Formula & System & Method & Remark & Minimum bond length from adsorbed-species silicon to surface rhodium [angstrom] & Minimum bond length from adsorbed-species hydrogen to surface rhodium [angstrom] & Minimum bond length from adsorbed-species iodine to surface rhodium [angstrom] & d_max(I-Si) within the adsorbate [angstrom] & Internal Si-H bond length of the adsorbate [angstrom] \\
\hline
SiHI₂ adsorbed on Si-terminated MnP-type RhSi(011) (axes b < a < c) precovered with 10.1 F per nm² & slab area 1.58 × 10⁻¹⁴ cm² per cell & rev-vdW-DF2 & the surface itself rearranges; the layer rearranges into a lower form than its reference; the layer has a lower arrangement that the search missed; may include a further rebuilding of the surface & 2.31 & 1.64 & 2.73 & 2.70 & 1.76 \\